Computed values

Crystal; System; Theory; Remark; Zr 3d5/2 BE (vs. E_vac of the adsorbate-free surface, one-point calibration to experiment) [eV]
clean m-ZrO₂(001); "surface Zr atom (bonded to 6 O, and to S of the adsorbate; 1.1 Å below the adsorbate-free surface's top heavy atom) beside reacted EtSH (split into C2H5S (on Zr) and H (on O)), coverage 0.93 per nm²"; HSE06 ΔSCF on r2SCAN+rVV10 geometries; "its lab check passed, but had no case like this; the surface is metastable, as it has a lower form; its calibration, in a metal, may not carry over; other products may be lower; less sure for a transition metal in a compound"; 187.40